Computed values

1. InMg3Pt2 (Cmmm): DFT (r2SCAN) product of resistivity and electron mean free path along the least favourable axis 13.9 ×10⁻¹⁶ Ω m²
2. B2Fe7Zr3 (R-3m): DFT (r2SCAN) product of resistivity and electron mean free path along the least favourable axis 28.7 ×10⁻¹⁶ Ω m²
3. Mo2PdRu (I4/mmm): DFT (r2SCAN) product of resistivity and electron mean free path along the least favourable axis 10.6 ×10⁻¹⁶ Ω m²
4. CuKSe3Y (P21/m): r2SCAN+rVV10 product of resistivity and electron mean free path along the least favourable axis 167 ×10⁻¹⁶ Ω m²
5. Y8AsP3Se4 (R-3m): DFT (r2SCAN) product of resistivity and electron mean free path along the least favourable axis 27.5 ×10⁻¹⁶ Ω m²
6. SrFeP (P4/nmm): r2SCAN+rVV10 product of resistivity and electron mean free path along the least favourable axis 41.2 ×10⁻¹⁶ Ω m²
7. In4Mg5Zn (P4/mmm): DFT (r2SCAN) product of resistivity and electron mean free path along the least favourable axis 10.4 ×10⁻¹⁶ Ω m²
8. Ir8Y3Zr (R3m): DFT (r2SCAN) product of resistivity and electron mean free path along the least favourable axis 21.8 ×10⁻¹⁶ Ω m²
9. IrYZr (Pnma): DFT (r2SCAN) product of resistivity and electron mean free path along the least favourable axis 29.8 ×10⁻¹⁶ Ω m²
10. LiPd2Tl (I4/mmm): DFT (r2SCAN) product of resistivity and electron mean free path along the least favourable axis 17.4 ×10⁻¹⁶ Ω m²
11. Au9La2Zn3 (C222): DFT (r2SCAN) product of resistivity and electron mean free path along the least favourable axis 21.1 ×10⁻¹⁶ Ω m²
12. CsKReS4 (P21/m): r2SCAN+rVV10 product of resistivity and electron mean free path along the least favourable axis 239 ×10⁻¹⁶ Ω m², degree of spin polarization of the current 100 %